Calculations on the reaction O-H* + AlH3(NMe3) → O-AlH2(NMe3)* + H2 (AlH3(NMe3) = trihydrido(trimethylamine)aluminium) at a full inhibitor layer of (dimethylamino)trimethylsilane (bound by SiMe3(NMe2) + H* → SiC3H9* + C2H7N; 2.8 per nm²), less one molecule per cell, on amorphous SiO2 with 4.1 OH per nm² (1.45 nm² cell) with r²SCAN+rVV10 (remark: not checked against measurements; one patch of a glass that a learned potential made; the slab has a lower form) yield a transition-state energy (relative to the separated reactants) of 0.13 eV, an activation barrier (from the adsorbed state) of 0.76 eV, a shift of the transition-state energy by the inhibitor (inhibited less uninhibited surface, each at its best site) of 0.88 eV, a reaction energy (from the separated reactants to the adsorbed products) of -1.60 eV and a reaction energy (from the separated reactants to the separated products) of -1.78 eV.
Calculations on the reaction [C6H7N]* + HfCl4 → [C6H7N]·HfCl4 at a full inhibitor layer of aniline (bound by aniline → aniline*; 3.3 per nm²), less one molecule per cell, on F-terminated amorphous HfO$_{2}$ (6.7 F nm⁻²) (A = 1.19 nm² per cell) with optB88-vdW//r²SCAN+rVV10 (remark: not checked against measurements; one patch of a glass that a learned potential made; the slab has a lower form) yield a transition-state energy (relative to the separated reactants) of -0.32 eV, an activation barrier (from the adsorbed state) of 0.95 eV, a reaction energy (from the separated reactants to the adsorbed products) of -0.72 eV and a reaction energy (from the separated reactants to the separated products) of 0.76 eV.
With transition-state theory on optB88-vdW//r²SCAN+rVV10, we obtain for the reaction Ru(tmm)(CO)3 → Ru(tmm)(CO)2* + CO* (Ru(tmm)(CO)3 = tricarbonyl(trimethylenemethane)ruthenium) at a full inhibitor layer of 1,3-diisopropylimidazol-2-ylidene (bound by IiPr → C9H15N2* + ½ H2; 1.7 per nm²) on clean TiN (100) facet (lateral cell area 1.78 nm², under 10 Pa of gas) (remark: not checked against measurements; from a constrained structure, not a true saddle; its electronic state is in doubt; the product can fall back, so it assumes a further step that takes 1 s; with estimated vibrations) a log10 of the net rate per site in s⁻¹, ignoring competing reactions (150 °C) of -11.0, a log10 of the net rate per site in s⁻¹, ignoring competing reactions (250 °C) of -11.5 and a log10 of the net rate per site in s⁻¹, ignoring competing reactions (350 °C) of -11.8.
Calculations on bis(acetylacetonato)dioxomolybdenum adsorbed on a full inhibitor layer of (dimethylamino)trimethylsilane (bound by SiMe3(NMe2) → SiC5H14N* + ½ H2; 2.0 per nm²), less one molecule per cell, on W(110) (clean surface) (A = 1.48 nm² per cell) with r²SCAN+rVV10 (remark: not checked against measurements) yield a molecular adsorption energy (negative if bound) of -5.60 eV.
With rev-vdW-DF2//r²SCAN+rVV10, we obtain for the reaction [C6H5O3P]H* + Ru(EtCp)2 → [C6H5O3P]Ru(EtCp)* + EtCpH (Ru(EtCp)2 = bis(ethylcyclopentadienyl)ruthenium) at a full inhibitor layer of phenylphosphonic acid (bound by PhPO3H2 → PC6H6O3* + ½ H2; 1.9 per nm²) on Ru(0001) (clean surface) (A = 1.57 nm² per cell) (remark: not checked against measurements) a reaction energy (from the separated reactants to the adsorbed products) of -0.33 eV and a reaction energy (from the separated reactants to the separated products) of 1.44 eV.